Formula, Symmetry, Method, Remark, Energy of mixing from YRh2B2C and YRh2Ga2C in the I4/mmm structure [meV/atom]
YRh2GaBC, "Fmm2, No. 42", HSE06, doubtful: the cell and its end members may not have kept one structure, -8.579